Calculated properties

compound  space group  case  theory  result  measured
SnPt2S2Se4  P3m1  -0.75% uniaxial strain along [0001]  r²SCAN+D3(BJ)  lattice parameter a 3.703 Å; c lattice constant 16.44 Å; crystal density 7.559 g/cm^3; average distance from each atom to its closest neighbor 2.526 Å; d<sub>min</sub>(S–first shell) 2.433 Å; longest S–X distance (X = first-shell neighbor) 2.590 Å  -
hexagonal ZrN  No. 189  in the unit cell of ZrO  MACE-MPA-0 (machine-learned potential)  C<sub>44</sub> 83.15 GPa; ν (Hill average) 0.337; longitudinal wave speed c<sub>L</sub> in a polycrystal 6.917 km/s; transverse acoustic velocity v<sub>T</sub> in polycrystalline form 3.432 km/s; θ<sub>D</sub> from elastic constants 485.9 K  unstrained ZrN (Fm-3m): Poisson's ratio 0.25, Debye temperature 515 K (calorimetric)